First-principles data

| crystal | symmetry | case | functional | calculated smallest direct gap [eV] |
|---|---|---|---|---|
| monoclinic InGa4P4As | #8 | (010) facet, 5.9 Å film | r2SCAN | 1.025 |